With PBEsol, we obtain for TaCuO₃ (R3̄c, #167) an electron effective mass m* of 0.57 mₑ.
With PBE, we obtain for ordered Ge₁.₅Si₁.₅N₄ (Pm, #6) (+2.4% biaxial (100) strain at constant perpendicular cell length) an electron effective mass m* of 0.33 mₑ.
Calculations on ordered Ga₀.₇₅Al₀.₂₅P (Amm2, #38) ((001) plane strained biaxially by +2%) with PBE (remark: doubtful) yield an electron effective mass m* of 0.32 mₑ.
Calculations on BaSrZr2O6 (Pmm2) with LAK yield an electron effective mass m* of 0.54 mₑ.
With PBE+D3(BJ), we obtain for demicheleite-(Cl) (BiSCl) (Pnma) (-1% biaxial strain in the (001) plane) an electron effective mass m* of 0.70 mₑ.
Calculations on high tridymite (silica) ((101̄0) plane strained biaxially by +1.6%) with GLLB-SC yield an electron effective mass m* of 0.61 mₑ. Measurements on SiO2 (amorphous) find an electron mass of 0.5 m_e (film, tunnelling effective mass, thermally grown thin oxide, Fowler-Nordheim tunnelling).
With PBE, we obtain for GeSiN₂O (Cm, #8) (+3% uniaxial strain parallel to [010]) an electron effective mass m* of 0.45 mₑ.
Calculations on ferroelectric lithium tantalate (R3c, #161) with vdW-DF yield an electron effective mass m* of 1.24 mₑ.
Calculations on ordered Sn₀.₇₅Ge₀.₂₅O (C2/m, #12) (1.5 GPa) with GLLB-SC yield an electron effective mass m* of 0.38 mₑ.
With revPBE, we obtain for WMoO6 (Pm) (+3% biaxial strain in the (001) plane) (remark: doubtful) an electron effective mass m* of 1.32 mₑ.
With PBE+D3(BJ), we obtain for ordered In₀.₅Al₀.₅N (P3m1, #156) an electron effective mass m* of 0.15 mₑ.
With r2SCAN, we obtain for CaCdZn2O4 (Amm2) an electron effective mass m* of 0.24 mₑ.